DFT results

r2SCAN+rVV10 run on bismuth oxychloride (space group R-3m, no. 166) finished: computed band gap = 2.90 eV [measured: BiOCl (P4/nmm): band gap = 3.44 eV]
PBE run on BaSrSn (space group Pnma) finished: formation energy = -0.65 eV per atom
r²SCAN run on NaCoSi (space group P4/nmm, no. 129) finished: shear modulus = 35 GPa, Young's modulus = 84 GPa
PBEsol run on germanium-II finished: computed band gap = 0.00 eV